First-principles data

r2SCAN+rVV10 run on NH₂/H-terminated Si(100)-(2×1) (one of each per dimer, all NH₂ on the same side of the dimer row), band of the N-H stretch of weakly hydrogen-bonded NH bonded to Mo and Si (one mode per cell) at the reacting site after the step N-H* + MoO2Cl2 → N-MoO2Cl* + HCl, lateral cell size 1.2 nm² (remark: the product may have lower forms; rough for a hydrogen-bonded group) finished: Morse estimate of the anharmonic vibrational wave number = 3011 cm^-1
r2SCAN+rVV10 run on (0001) surface of β-Si₃N₄ bearing 6.0 NH₂ and 6.0 NH per square nanometer, band of the symmetric N-H stretch of hydrogen-bonded NH2 bonded to Si (one mode per cell) at the reacting site before the step N-MoF5* + N2H4 → N-MoF4(NHNH2)* + HF (earlier: MoF6 binds at N-H and loses F as HF; one surface proton had also moved), lateral cell size 1.5 nm² (remark: such values missed their lab check in r2SCAN+rVV10; rough for a hydrogen-bonded group) finished: Morse estimate of the anharmonic vibrational wave number = 3328 cm^-1
r2SCAN+rVV10 run on OH-terminated α-cristobalite SiO₂(101) with 4.9 single Si-OH groups per nm², band of the O-H stretch of weakly hydrogen-bonded OH bonded to Si (one mode per cell) at the reacting site after the step O-H* + SiMe2(NMe2)2 → O-SiMe(NMe2)2* + CH4, lateral cell size 1.6 nm² (remark: such values missed their lab check in r2SCAN+rVV10; the product may have lower forms; rough for a hydrogen-bonded group) finished: Morse estimate of the anharmonic vibrational wave number = 3538 cm^-1
r2SCAN+rVV10 run on hydroxylated α-Al2O3(0001), with 15.3 bridging OH per nm², band of the O-H stretch of hydrogen-bonded OH bonded to two Al (the higher in wavenumber of 2 such; one mode per cell) at the reacting site after the step O-H* + SiMe3(NMe2) → O-SiMe3* + HNMe2, 1.4 nm² cell (remark: such values missed their lab check in r2SCAN+rVV10; the product may have lower forms; rough for a hydrogen-bonded group) finished: Morse estimate of the anharmonic vibrational wave number = 3572 cm^-1
r2SCAN+rVV10 run on hydroxylated β-Ga₂O₃(010) bearing 5.8 terminal OH and 5.8 μ-OH per nm², band of the O-H stretch of hydrogen-bonded OH bonded to Ga (2 modes per cell), lateral cell size 1.4 nm² (remark: such values missed their lab check in r2SCAN+rVV10; noisy force constants; rough for a hydrogen-bonded group) finished: Morse estimate of the anharmonic vibrational wave number = 3339 cm^-1
r2SCAN+rVV10 run on OH/H-terminated Ge(100)-(2×1) (one of each per dimer, all OH on the same side of the dimer row), band of the O-H stretch of hydrogen-bonded OH bonded to Ge (one mode per cell) at the reacting site after the step O-H* + Hf(NEtMe)4 → O-Hf(NEtMe)3* + HNEtMe, lateral cell size 1.3 nm² (remark: the product may have lower forms; rough for a hydrogen-bonded group) finished: Morse estimate of the anharmonic vibrational wave number = 2955 cm^-1
r2SCAN+rVV10 run on AlN(10-10), with one NH2 on each top Al and one H on each top N, band of the N-H stretch of weakly hydrogen-bonded NH bonded to Al and Si (one mode per cell) at the reacting site after the step N-H* + SiMe3(NMe2) → N-SiMe3* + HNMe2, 0.9 nm² cell (remark: the product may have lower forms; rough for a hydrogen-bonded group) finished: Morse estimate of the anharmonic vibrational wave number = 3230 cm^-1
r2SCAN+rVV10 run on hydroxylated monoclinic HfO2(-111), with 2.3 terminal OH and 2.3 bridging OH per nm², band of the O-H stretch of weakly hydrogen-bonded OH bonded to Hf (the higher in wavenumber of 2 such; one mode per cell) at the reacting site after the step O-H* + HfI4 → O-HfI3* + HI, 1.3 nm² cell (remark: such values missed their lab check in r2SCAN+rVV10; the product may have lower forms; rough for a hydrogen-bonded group) finished: Morse estimate of the anharmonic vibrational wave number = 3561 cm^-1
r2SCAN+rVV10 run on GaN(0001), with OH on three in four of the top Ga atoms and H2O on the rest, band of the O-H stretch of weakly hydrogen-bonded OH bonded to Ga (5 modes per cell), 1.0 nm² cell (remark: the slab has an unscreened polarization field; rough for a hydrogen-bonded group) finished: Morse estimate of the anharmonic vibrational wave number = 3473 cm^-1
r2SCAN+rVV10 run on hydroxylated MgO(111), with 13.1 bridging OH per nm², band of the O-H stretch of weakly hydrogen-bonded OH bonded to three Mg and Mo (2 modes per cell) at the reacting site after the step O-H* + MoO2Cl2 → O-MoO2Cl* + HCl, lateral cell size 0.9 nm² (remark: such values missed their lab check in r2SCAN+rVV10; the product may have lower forms; rough for a hydrogen-bonded group) finished: Morse estimate of the anharmonic vibrational wave number = 3559 cm^-1
r2SCAN+rVV10 run on hydroxylated wz-ZnO(101̄0) (surface densities in nm⁻²: terminal OH 3.0, bridging OH 3.0, H₂O 3.0), band of the antisymmetric O-H stretch of hydrogen-bonded OH2 bonded to Zn (4 modes per cell), lateral cell size 1.3 nm² (remark: such values missed their lab check in r2SCAN+rVV10; rough for a hydrogen-bonded group) finished: Morse estimate of the anharmonic vibrational wave number = 2658 cm^-1
r2SCAN+rVV10 run on OH-covered monoclinic ZrO₂(1̄11) (2.3 terminal OH nm⁻², 2.3 bridging OH nm⁻², 2.3 H₂O nm⁻²), band of the free O-H stretch of hydrogen-bonded OH2 bonded to Zr (3 modes per cell), lateral cell size 1.3 nm² (remark: such values missed their lab check in r2SCAN+rVV10; rough for a hydrogen-bonded group) finished: Morse estimate of the anharmonic vibrational wave number = 3531 cm^-1